According to PBEsol+DMFT, a (010) film of CdNiF4 (about 10 Å thick ({110} on the underlying tetragonal axes)) has a largest lasting moment of a d shell in the paramagnet of 1.935 μB and a largest instantaneous moment of a d shell of 1.952 μB.

According to PBEsol+DMFT, the barium strontium manganese oxide Ba$_2$SrMnO$_6$ [Fm$\bar{3}$m] has a largest lasting moment of a d shell in the paramagnet of 1.111 μB, a largest instantaneous moment of a d shell of 2.069 μB and a mass enhancement of the quasiparticles of 1.781.

At the PBEsol+DMFT level, the Ni$_\text{Cr}$ defect in LiMgPdSn-type GaCoFeCr (1 in 8) shows a largest lasting moment of a d shell in the paramagnet of 1.808 μB and a largest instantaneous moment of a d shell of 2.611 μB.

According to PBEsol+DMFT, intermetallic Fe$_5$Ga [C2/m] has a largest lasting moment of a d shell in the paramagnet of 1.969 μB and a largest instantaneous moment of a d shell of 2.429 μB.

At the PBEsol+DMFT level, the Mn$_\text{Fe}$ defect in intermetallic HfFe$_4$Al$_8$ [I4/mmm] (25% Mn) shows a largest lasting moment of a d shell in the paramagnet of 1.697 μB and a largest instantaneous moment of a d shell of 2.453 μB.

At the PBEsol+DMFT level, the Fe$_\text{Pb}$ defect (site 2 of 2) in platinum nickel lead oxide PtNiPb$_2$O$_6$ [R3] (1 in 6) (remark: not the ground state) shows a largest lasting moment of a d shell in the paramagnet of 4.767 μB and a largest instantaneous moment of a d shell of 4.790 μB.

According to PBEsol+DMFT, GaAl$_3$Ni$_2$Co$_2$Ir$_4$Hf$_4$ [Fmm2] has a largest lasting moment of a d shell in the paramagnet of 0.746 μB, a largest instantaneous moment of a d shell of 1.552 μB and a mass enhancement of the quasiparticles of 1.868.

At the PBEsol+DMFT level, the gadolinium manganese silicide GdMn$_2$Si$_2$ [I4/mmm] shows a largest lasting moment of a d shell in the paramagnet of 1.838 μB and a largest instantaneous moment of a d shell of 2.555 μB.